First-principles data

compound	space group	functional	formation energy [eV per atom]
monoclinic Si₃CO₈	#5	SevenNet-0+D3(BJ) (machine-learned potential)	-2.3
tetragonal Sr₂Cu₂HgO₂Se₂	#139	DFT (LDA)	-1.4